DFT results

compound; symmetry; case; theory; remark; average electron effective mass [mₑ]
orthorhombic NaAs₃O₄Br₂; Amm2, orthorhombic; -; r2SCAN meta-GGA; -; 0.44
KLiCrO4; I-4; +2% biaxial strain in the (001) plane, other dimensions held; r2SCAN+rVV10; -; 4.18
BaHfSb2O8; C2/m; on the lattice of BaHfAs2O8; LAK; -; 0.47
hexagonal KBaAs; P6̄2m, hexagonal; with the lattice vectors of KBaSb; r2SCAN meta-GGA; -; 0.16
monoclinic SrTaH₇; P2₁/m, monoclinic; under an applied pressure of 6 GPa; r2SCAN meta-GGA; doubtful: two programs disagree under PBEsol; 2.02
tetragonal zircon BiVO₄; -; +1.6% (100) biaxial strain; DFT (PBEsol); doubtful; 1.21
tetragonal Sc₂YAlN₄; P4mm, tetragonal; -; HLE17; -; 0.33
rhombohedral MgTiN₂; R3̄m, rhombohedral; -; LDA (VWN); doubtful: the gap is so narrow that the bands may be inverted; 0.41
CdAuF5; P-1; on the lattice of CaAuF5; r2SCAN meta-GGA; -; 2.62
cubic Mg₆SnO₈; Fm3̄m, cubic; -; r2SCAN meta-GGA; doubtful: the pseudopotential, basis or grid may have caused an error; 0.36
orthorhombic ordered In₀.₂₅Al₀.₇₅P₀.₇₅Sb₀.₂₅; Pmm2, orthorhombic; uniaxially strained by +1% along [001]; DFT-LDA; doubtful; 0.30
orthorhombic CH₂ClI; Pna2₁, orthorhombic; -; DFT-LDA; -; 1.56